First-principles data

formula	space group	theory	magnetic moment per atom [μB/atom]
Lu3Ni2Ga4	No. 62	r²SCAN	0.00